{"compound": "non-crystalline MgAl₂O₄", "system": "reaction Mg-O + H2O → Mg-OH + H-O of one molecule with one Mg-O bond, at one 2.08 Å bond picked as typical, with the attacked Mg bonded to 5 O, and the leaving O to 1 Al and 3 Mg at angles of 89°, 109° and 128° to the bond", "method": "r2SCAN+rVV10", "remark": "not checked against measurements; a learned potential made the glass; other bonds change too; the search is unsure in glasses with a metal", "energy of the molecule beside the bond before it reacts (relative to the free gas and the empty glass) [eV]": 0.36}
{"compound": "non-crystalline AlN", "system": "reaction Al-N + H2O → Al-OH + H-N of one molecule with one Al-N bond, at one 2.04 Å bond picked for a low transition state, with the attacked Al bonded to 4 N, and the leaving N to 4 Al at angles of 87°, 114° and 116° to the bond", "method": "PBE0-D3(BJ) on r2SCAN+rVV10 geometries", "remark": "not checked against measurements; a learned potential made the glass; the search is unsure in glasses with a metal", "energy of the molecule beside the bond before it reacts (relative to the free gas and the empty glass) [eV]": -0.03}
{"compound": "amorphous carbon-doped silicon oxide (SiCOH) with a methyl/Si molar ratio of two thirds (represented by Si₂₇C₁₈O₄₅H₅₄)", "system": "reaction Si-O + CH3OH → Si-OCH3 + H-O of one molecule with one Si-O bond, at one 1.62 Å bond picked as typical, with the attacked Si bonded to 4 O, and the leaving O to 2 Si at an angle of 139° to the bond", "method": "r2SCAN on r2SCAN+rVV10 geometries", "remark": "not checked against measurements; the glass is a bond-switching model", "energy of the molecule beside the bond before it reacts (relative to the free gas and the empty glass) [eV]": -0.23}
{"compound": "amorphous SiBCN with 8% H (modelled as Si28B24N54C8H10)", "system": "reaction B-N + H2O → B-OH + H-N of one molecule with one B-N bond, at one 1.49 Å bond picked as typical, with the attacked B bonded to 2 N and 1 C, and the leaving N to 1 B and 2 Si at angles of 104° and 129° to the bond", "method": "r2SCAN+rVV10", "remark": "not checked against measurements; the glass is a bond-switching model; this glass's gap and easiest reactions may be those of defects", "energy of the molecule beside the bond before it reacts (relative to the free gas and the empty glass) [eV]": -0.73}
{"compound": "amorphous silicon oxycarbide with 9% C and no H (modelled as Si42C10O64)", "system": "reaction Si-C + H2 → Si-H + H-C of one molecule with one Si-C bond, at one 1.92 Å bond picked as typical, with the attacked Si bonded to 2 O and 2 C, and the leaving C to 4 Si at angles of 100°, 110° and 113° to the bond", "method": "PBE0-D3(BJ) on r2SCAN+rVV10 geometries", "remark": "not checked against measurements; the glass is a bond-switching model", "energy of the molecule beside the bond before it reacts (relative to the free gas and the empty glass) [eV]": 1.32}
{"compound": "SiOCN (amorphous, 11 at% H, model formula Si₄₀O₄₀N₁₈C₁₀H₁₄)", "system": "reaction Si-C + NH3 → Si-NH2 + H-C of one molecule with one Si-C bond, at one 1.86 Å bond picked as typical, with the attacked Si bonded to 2 O, 1 N and 1 C, and the leaving C to 2 H and 2 Si at angles of 109°, 110° and 112° to the bond", "method": "r2SCAN on r2SCAN+rVV10 geometries", "remark": "not checked against measurements; the glass is a bond-switching model", "energy of the molecule beside the bond before it reacts (relative to the free gas and the empty glass) [eV]": -0.34}
{"compound": "non-crystalline InGaZnO₄", "system": "reaction In-O + H2O → In-OH + H-O of one molecule with one In-O bond, at one 2.19 Å bond picked as typical, with the attacked In bonded to 6 O, and the leaving O to 4 In at angles of 108°, 112° and 139° to the bond", "method": "rev-vdW-DF2 on r2SCAN+rVV10 geometries", "remark": "not checked against measurements; a learned potential made the glass; other bonds change too; the search is unsure in glasses with a metal", "energy of the molecule beside the bond before it reacts (relative to the free gas and the empty glass) [eV]": 0.48}
{"compound": "hydrogenated amorphous silicon nitride (a-SiN:H, 20 at.% H, Si₄₄N₆₂H₂₆ supercell)", "system": "reaction Si-H + CH3OH → Si-OCH3 + H2 of one molecule with one Si-H bond, at one 1.49 Å bond picked for a low product, with the attacked Si bonded to 1 H and 3 N, and the leaving H to 1 Si", "method": "PBE0-D3(BJ) on r2SCAN+rVV10 geometries", "remark": "not checked against measurements; the glass is a bond-switching model", "energy of the molecule beside the bond before it reacts (relative to the free gas and the empty glass) [eV]": -0.75}
{"compound": "amorphous TiO2", "system": "reaction Ti-O + H2 → Ti-H + H-O of one molecule with one Ti-O bond, at one 1.92 Å bond picked as typical, with the attacked Ti bonded to 6 O, and the leaving O to 3 Ti at angles of 102° and 160° to the bond", "method": "rev-vdW-DF2 on r2SCAN+rVV10 geometries", "remark": "not checked against measurements; a learned potential made the glass; the search is unsure in glasses with a metal", "energy of the molecule beside the bond before it reacts (relative to the free gas and the empty glass) [eV]": 0.39}
{"compound": "organosilica glass (SiCOH) with Si:CH3 = 3:1 (model composition Si₃₀C₁₀O₅₅H₃₀)", "system": "reaction Si-O + H2 → Si-H + H-O of one molecule with one Si-O bond, at one 1.62 Å bond picked for a low transition state, with the attacked Si bonded to 4 O, and the leaving O to 2 Si at an angle of 122° to the bond", "method": "r2SCAN on r2SCAN+rVV10 geometries", "remark": "not checked against measurements; the glass is a bond-switching model", "energy of the molecule beside the bond before it reacts (relative to the free gas and the empty glass) [eV]": -0.03}
{"compound": "fluorinated silica glass (SiOF) at 7 at.% F (simulated as Si₃₆F₈O₆₈)", "system": "reaction Si-F + NH3 → Si-NH2 + HF of one molecule with one Si-F bond, at one 1.58 Å bond picked as typical, with the attacked Si bonded to F at 1.58, O at 1.61, O at 1.61 and O at 1.61 Å, and the leaving F to 1 Si", "method": "r2SCAN on r2SCAN+rVV10 geometries", "remark": "not checked against measurements; the glass is a bond-switching model", "energy of the molecule beside the bond before it reacts (relative to the free gas and the empty glass) [eV]": -0.34}
{"compound": "amorphous hydrogenated silicon carbide (a-SiC:H) containing 42 at.% hydrogen (Si₄₀C₄₄H₆₀ model)", "system": "reaction Si-H + H2O → Si-OH + H2 of one molecule with one Si-H bond, at one 1.48 Å bond picked as typical, with the attacked Si bonded to H at 1.48, C at 1.85, C at 1.87 and C at 1.89 Å, and the leaving H to 1 Si", "method": "PBE0-D3(BJ) on r2SCAN+rVV10 geometries", "remark": "not checked against measurements; the glass is a bond-switching model", "energy of the molecule beside the bond before it reacts (relative to the free gas and the empty glass) [eV]": -0.31}